Calculated properties

- MgPbS2 (P4/mmm): PET-MAD-S 1.6 (machine-learned potential) (remark: without LO-TO splitting) maximum zone-center phonon frequency (no LO-TO splitting) 196 cm-1
- Na4SnS4 (P-421c), +1% uniaxial strain along [110]: HSE06@PBE calculated E_g (direct) 3.043 eV
- CrPtTe4 (P-3m1): PBEsol net magnetic moment μ 0.46 μB/atom
- Cd2ZnF6 (Immm), at 3 GPa: PBE (remark: doubtful) directional harmonic mean hole mass ⟨1/m_h*⟩⁻¹ 3.217 mₑ
- LaBiAl2O6 (I-42m): PBEsol calculated E_g (direct) 2.591 eV
- tsumoite (BiTe), +2.4% biaxial strain in the (0001) plane, other dimensions held: PET-OMat-S+D3(BJ) (machine-learned potential) strain energy E_s 10.91 meV per atom, mean in-plane stress σ_∥ (positive = tensile) 2.047 GPa
- MgO (P42/mnm): GW (G0W0 from PBEsol) calculated E_g (direct) 5.673 eV [lab value: MgO (magnesia, Fm-3m): band gap 7.8 eV]
- L12 PdAu3 (Pm-3m): r2SCAN+rVV10 (remark: without LO-TO splitting) maximum zone-center phonon frequency (no LO-TO splitting) 171 cm-1
- Fe2Co4PbSi (R-3m): r2SCAN+rVV10 density of states N(E) averaged over approximately E_F ± 0.2 eV 0.466 states/eV per atom, spin polarization near the Fermi level -27.96 %, maximum local spin moment 3.036 Bohr magnetons
- GaAl2N3 (P3m1), -1% biaxial strain in the (11-20) plane: PBEsol (remark: without LO-TO splitting) maximum zone-center phonon frequency (no LO-TO splitting) 789 cm-1
- MnFeCo6 (P4/mmm), at 3 GPa: PBEsol relative volume change -2.701 %
- RuIr3Ni2Si3 (P3m1), -2% uniaxial strain along [0001]: r²SCAN volume 14.1 Å³ per atom
- MnWF6 (R-3): PBE volume 16.5 Å³ per atom
- B2AlSb3 (Imm2): PBE (remark: doubtful: the gap is so narrow that the bands may be inverted) CBM effective mass 0.30 mₑ
- Na3Cl2Br (I4/mmm), +3% biaxial strain in the (110) plane, other dimensions held: PW91 (remark: without LO-TO splitting) maximum zone-center phonon frequency (no LO-TO splitting) 171 cm-1
- Hf3N2O3 (Cmcm), at 4 GPa: rSCAN calculated E_g 3.78 eV